Simulation summary

Formula	System	Theory	Remark	Result
an isolated pair of neutral N and Ti atoms	lowest electronic state found, relative to the separate atoms	scalar-relativistic Hartree-Fock	not checked against measurements	interaction energy (0.1 Å apart) 11212.5 eV; interaction energy (0.125 Å apart) 7859.9 eV; interaction energy (0.15 Å apart) 5779.2 eV; interaction energy (0.2 Å apart) 3376.5 eV; interaction energy (0.25 Å apart) 2108.0 eV; interaction energy (0.3 Å apart) 1393.3 eV
isolated neutral S–Ir diatomic system	lowest electronic state found, relative to the separated-atom limit	scalar-relativistic r2SCAN	not checked against measurements; lacks spin-orbit coupling, which matters here	interaction energy (1.6 Å apart) 0.898 eV; interaction energy (1.8 Å apart) -3.467 eV; interaction energy (2 Å apart) -4.811 eV
isolated neutral B–Al diatomic system	lowest electronic state found, relative to the separated-atom limit	scalar-relativistic MP2	not checked against measurements	interaction energy (0.7 Å apart) 75.75 eV; interaction energy (0.8 Å apart) 49.87 eV; interaction energy (0.9 Å apart) 34.44 eV; interaction energy (1 Å apart) 24.30 eV; interaction energy (1.1 Å apart) 16.87 eV; interaction energy (1.2 Å apart) 11.37 eV
isolated neutral Tc–Cd diatomic system	lowest electronic state found, relative to the separated-atom limit	scalar-relativistic r2SCAN	not checked against measurements	interaction energy (0.35 Å apart) 8224.8 eV; interaction energy (0.4 Å apart) 5637.5 eV; interaction energy (0.45 Å apart) 4019.5 eV; interaction energy (0.5 Å apart) 2969.1 eV; interaction energy (0.6 Å apart) 1702.4 eV; interaction energy (0.7 Å apart) 990.9 eV
isolated neutral Ni–Os diatomic system	lowest electronic state found, relative to the separated-atom limit	scalar-relativistic r2SCAN	not checked against measurements	interaction energy (0.35 Å apart) 7547.8 eV; interaction energy (0.4 Å apart) 5090.7 eV; interaction energy (0.45 Å apart) 3557.1 eV; interaction energy (0.5 Å apart) 2552.7 eV; interaction energy (0.6 Å apart) 1359.5 eV; interaction energy (0.7 Å apart) 732.7 eV
isolated neutral Ar–Zn diatomic system	lowest electronic state found, relative to the separated-atom limit	scalar-relativistic LDA	not checked against measurements	interaction energy (3 Å apart) 0.001 eV; interaction energy (3.25 Å apart) -0.034 eV; interaction energy (3.5 Å apart) -0.041 eV
isolated neutral Ca–La diatomic system	lowest electronic state found, relative to the separated-atom limit	scalar-relativistic LDA	not checked against measurements	interaction energy (0.6 Å apart) 1030.7 eV; interaction energy (0.7 Å apart) 610.5 eV; interaction energy (0.8 Å apart) 386.7 eV; interaction energy (0.9 Å apart) 256.7 eV; interaction energy (1 Å apart) 172.3 eV; interaction energy (1.1 Å apart) 114.1 eV
isolated neutral C–Ti diatomic system	lowest electronic state found, relative to the separated-atom limit	scalar-relativistic PBE0	not checked against measurements	interaction energy (1.4 Å apart) -2.838 eV
isolated neutral Na–Si diatomic system	lowest electronic state found, relative to the separated-atom limit	scalar-relativistic Hartree-Fock	not checked against measurements	interaction energy (0.8 Å apart) 95.96 eV; interaction energy (0.9 Å apart) 59.81 eV; interaction energy (1 Å apart) 39.13 eV; interaction energy (1.1 Å apart) 26.85 eV; interaction energy (1.2 Å apart) 19.21 eV; interaction energy (1.3 Å apart) 14.19 eV
isolated neutral Sn–Ir diatomic system	lowest electronic state found, relative to the separated-atom limit	scalar-relativistic PBE0	not checked against measurements	interaction energy (0.9 Å apart) 477.3 eV; interaction energy (1 Å apart) 301.8 eV
isolated neutral Ar–Pt diatomic system	lowest electronic state found, relative to the separated-atom limit	scalar-relativistic CCSD(T)	not checked against measurements	interaction energy (0.9 Å apart) 229.9 eV
isolated neutral Rb–Pt diatomic system	lowest electronic state found, relative to the separated-atom limit	scalar-relativistic CCSD(T)	not checked against measurements	interaction energy (0.5 Å apart) 3378.4 eV; interaction energy (0.6 Å apart) 1797.3 eV; interaction energy (0.7 Å apart) 1038.5 eV; interaction energy (0.8 Å apart) 627.1 eV; interaction energy (0.9 Å apart) 383.3 eV; interaction energy (1 Å apart) 236.1 eV
isolated neutral H–Br diatomic system	lowest electronic state found, relative to the separated-atom limit	scalar-relativistic ωB97M-V	not checked against measurements	interaction energy (0.6 Å apart) 47.77 eV; interaction energy (0.7 Å apart) 26.32 eV; interaction energy (0.8 Å apart) 13.37 eV; interaction energy (0.9 Å apart) 5.599 eV; interaction energy (1 Å apart) 1.001 eV; interaction energy (1.1 Å apart) -1.642 eV
an isolated pair of neutral Ne and Ga atoms	lowest electronic state found, relative to the separate atoms	scalar-relativistic Hartree-Fock	not checked against measurements	interaction energy (2.8 Å apart) 0.113 eV
isolated neutral Cr–Tl diatomic system	lowest electronic state found, relative to the separated-atom limit	scalar-relativistic Hartree-Fock	not checked against measurements; lacks spin-orbit coupling, which matters here	interaction energy (1 Å apart) 187.0 eV; interaction energy (1.1 Å apart) 125.7 eV; interaction energy (1.2 Å apart) 85.53 eV; interaction energy (1.3 Å apart) 58.14 eV; interaction energy (1.4 Å apart) 39.91 eV; interaction energy (1.5 Å apart) 27.55 eV
an isolated pair of neutral He and Xe atoms	lowest electronic state found, relative to the separate atoms	scalar-relativistic CCSD(T)	the same calculation in r2SCAN missed its lab check on noble gases' repulsion below 80 eV	interaction energy (0.45 Å apart) 361.3 eV; interaction energy (0.5 Å apart) 278.8 eV; interaction energy (0.6 Å apart) 171.6 eV; interaction energy (0.7 Å apart) 108.2 eV; interaction energy (0.8 Å apart) 70.03 eV; interaction energy (0.9 Å apart) 47.08 eV